First-principles data

| Compound | System | Functional | Remark | ¹¹⁵In NMR quadrupolar coupling parameter C_Q [MHz] | Quadrupolar asymmetry |
|---|---|---|---|---|---|
| low-density amorphous structure of InGaZnO₄ at 5.24 grams per cubic centimetre | In atom (bonded to 5 O at 2.05 to 2.33 Å), defect-free, quenched sample 1 | DFT-r2SCAN | such values missed their lab check, which had only other elements; a learned potential made the glass | 277 | 0.86 |